Calculated properties

| compound | space group | system | functional | remark | highest-frequency Γ mode without LO–TO splitting [cm-1] |
|---|---|---|---|---|---|
| HfTi5Mo2Ga4 | No. 12 | - | DFT (PBEsol) | without LO-TO splitting | 303 |
| As4Se3 | R-3m | at 1.5 GPa | r2SCAN+D3(BJ) | without LO-TO splitting | 282 |
| Ba3TiSn2O9 | P-3m1 | - | DFT (PBEsol) | without LO-TO splitting | 740 |
| PdSn2 | No. 58 | - | PET-MAD-S 1.6 (machine-learned potential) | without LO-TO splitting | 190 |